PBEsol run on La4N2O, (11-20) thin film, about 9 Å thick (on the ordered crystal's own axes) finished: work function = 2.5 eV